DFT results

W2C [P-31m], Zr substitutional on W (Zr_W); PBEsol on r2SCAN geometries (remark: not checked against measurements); heat of solution of zirconium (references: bulk Zr and bulk W) -1.22 eV
otherwise H-covered Ge(001)-2×1, reaction B2H6(g) → BH3* + BH3(g) (dissociative adsorption; one BH3 stays on the Ge atom) at the two atoms of one dimer (bare Ge and bare P), 2.56 nm² cell; r2SCAN+rVV10; d_B-Ge (new bond, final state) 2.21 Å
ZrSi2 [Cmcm], C49 structure, axes c < a < b, in tension along [010], other stresses relaxed; DFT-r2SCAN; minimum acoustic wave modulus ρv_min² (17.5% strain in tension) 21.5 GPa
SiO2(101) surface in the α-cristobalite phase with a silanol number of 4.9 OH/nm² (single silanols), etch step (*O)SiF3 + HF(g) + MeOH(g) → *OH + CH3OH(g) + SiF4(g) (HF breaking the last Si-O back bond, with MeOH as the proton's relay; once the site has reacted with 2 HF), simulation cell of 1.63 nm²; r2SCAN+rVV10; Δμ per cell along the outward normal (final minus initial surface, any gaseous product removed) 0.27 e Å
tin on the indium site with added fluorine near the interface of a-HfO2 on a-In2O3, 3.0 angstroms inside the In2O3 (amorphous) from interface 1; HISS (remark: one site in one model; shallow levels aren't counted); lowest-formation-energy charge state with the Fermi level at the valence band edge of amorphous In2O3 2 e; equilibrium charge state at E_F = E_C in a-In2O3 0.00 e
W at the coincidence interface of Cu(111) with C-terminated 3C-SiC(-1-1-1), most stable site, one solute atom per 0.72 nm², matched at 13:9 surface cells, rotated by 13.9°, SiC strained by -1.4% and -1.4%; DFT-r2SCAN (remark: an idealized interface, with no sites tried inside the SiC); distance between the tungsten solute and its closest carbon neighbor 2.21 Å; distance between the tungsten solute and its closest copper neighbor 2.52 Å; distance between the tungsten solute and its closest silicon neighbor 2.73 Å; net Bader charge of the W solute 1.12 e; Hirshfeld magnetic moment of the W solute 0.21 μ_B; W solute Voronoi volume 11.5 Å3
reaction 2 NiCp(NO)(g) + 3 Al(CH3)3(g) + 21/2 H2(g) → Ni2Al3(s) + 2 CpH(g) + 9 CH4(g) + 2 NH3(g) + 2 H2O(g); r2SCAN+rVV10//rev-vdW-DF2 (remark: this method missed its lab check, putting depositions too far uphill); ΔE_rxn (electronic) -16.94 eV; reaction Gibbs energy at 200 °C with all gaseous species at partial pressures of 1 bar -14.35 eV; reaction Gibbs energy at 300 °C with all gaseous species at partial pressures of 1 bar -14.18 eV; reaction Gibbs energy at 400 °C with all gaseous species at partial pressures of 1 bar -13.96 eV
amorphous In-Zn-O with In:Zn = 1:5, Zn atom (bonded to 3 O and 1 H; to 4 O without the defect; 1.68 Å from the defect) at interstitial H (charge -1; as H on metal; nearest metals Zn at 1.7 Å, Zn at 1.7 Å, Zn at 2.6 Å, In at 2.6 Å and In at 3.3 Å); DFT-r2SCAN (remark: not checked against measurements; a learned potential made the glass; usually not the lowest form at this charge; without the cell's charged background, about 0.2 eV higher per unit of positive charge; with the core hole its sign may differ); initial-state contribution to the Zn 1s binding energy shift from the average over Zn atoms in the defect-free film 0.58 eV; Zn 1s binding energy shift in the initial-state approximation, relative to the same atom without the defect 0.53 eV
Si, Se-vacancy complex (V_Si–Se_Si), ground-state configuration in each charge state; DFT-HSE06; minimum principal component of the elastic dipole tensor, charge state -1, Fermi level at the valence band maximum (positive for expansion) -17.0 eV; middle of the three eigenvalues of the elastic dipole P, charge state q = -1, Fermi level pinned at the VBM, P > 0 for expansion -6.1 eV; P_max(q = -1, E_F = E_VBM), largest eigenvalue of the elastic dipole tensor (positive = expansion) -4.6 eV
the first transition state in the aqueous cleavage of the Si-Si bond of SiF3-Si(OH)3 (a cluster model of silicon) by HF, 3 further explicit waters, etchant at 1 mol/L, associative path; at this point: Si-F forms, Si-O forms and H transfer; B3LYP-D4/C-PCM; distance between the central Si and the leaving Si 2.339 Å; magnitude of the imaginary wavenumber 120 1/cm
rutile TiO2, Mo substitutional on Ti (Mo_Ti), charge +1, spin 1/2, about Cs symmetry, nucleus: Ti with 6 O at 1.91 to 2.02 Å, 2.99 Å from the atom with the most spin, mean of 2 alike; PBEsol on HSE06 geometries (remark: hardly checked against measurements for such a metal; its structure isn't quite that of the measured centre); ⁴⁷Ti isotropic hyperfine coupling constant -8.61 MHz; A_dip(⁴⁷Ti) (A∥ = A_iso + 2A_dip) -0.11 MHz
gas-phase dissociation Mo(C2Me2)(CO)5 → Mo(C2Me2)(CO)4 + CO, C2Me2: 2-butyne; PBE0-D3(BJ)//ωB97X-D3(BJ) (remark: not checked against measurements); BDE at 0 K 0.98 eV
amorphous In-Ga-O with In:Ga = 1:2, O atom (bonded to 1 In and 2 Ga; 3.44 Å from the defect) at an O vacancy (charge 0; the missing O was bonded to 2 In and 1 Ga; nearest metals In at 1.6 Å, Ga at 1.8 Å, In at 2.7 Å, Ga at 3.0 Å and Ga at 3.3 Å); DFT-r2SCAN (remark: not checked against measurements; a learned potential made the glass; with the core hole its sign may differ); initial-state contribution to the O 1s binding energy shift from the average over O atoms in the defect-free film -0.13 eV; O 1s binding energy shift in the initial-state approximation, relative to the same atom without the defect -0.01 eV
P21/c-phase ZrO2 with an uncompensated oxygen-vacancy concentration of 1.56% of oxygen sites, sharing the in-plane lattice of the polar phase's (111) film at +2% biaxial strain, in the orientation where its own energy is lowest, Zr32O63 computational cell; DFT-PBEsol (remark: not checked against measurements); total energy relative to the ferroelectric orthorhombic (Pca2_1) film -18.9 meV per formula unit
third intermediate of the wet etch of Si₃N₄ by aqueous HF2⁻, for cleavage of the Si-N bond of the cluster Si(NH2)2F-NHSiH3, 6 further explicit waters, etchant at 1 mol/L, associative path; at this point: adduct; ωB97M-V/SMD//B3LYP-D4; Si-N Wiberg bond order (bond to the leaving group) 0.64; intrinsic atomic orbital (IAO) charge of the departing nitrogen -1.16 e; Si-O Wiberg bond order (new bond) 0.59
amorphous mixed oxide of indium, gallium and zinc in the atomic proportions 1:1:4, O atom (bonded to 3 Zn; 3.13 Å from the defect) at an O vacancy with one H 3.8 Å away (charge -1; as H on metal; the missing O was bonded to 1 In, 1 Ga and 2 Zn; the metals nearest to the vacant site are Zn at 1.6 Å, In at 1.6 Å, Zn at 2.1 Å, Zn at 2.4 Å and Ga at 2.9 Å); HSE06 on r2SCAN geometries (remark: such values missed their lab check; a learned potential made the glass; it may ionize in a larger cell; metals trap two of the electrons, and in HSE06 such forms are almost never as stable as charge +1); ¹⁷O C_Q 3.40 MHz